| compound | symmetry | theory | average Pb-site bond length (first coordination sphere) [angstrom] |
|---|---|---|---|
| Pb5Y4Ge | #12 | r2SCAN meta-GGA | 3.249 |